{"formula": "C₄H₅BrN₂O", "sg": "No. 2", "xc": "LDA", "hole mass (harmonic mean over directions) [m_e]": 3.138}
{"formula": "C₁₄H₁₈Br₂N₂Pd", "sg": "No. 2", "case": "pressurized to 6 GPa", "xc": "r2SCAN+D3(BJ)", "remark": "doubtful", "hole mass (harmonic mean over directions) [m_e]": 3.794}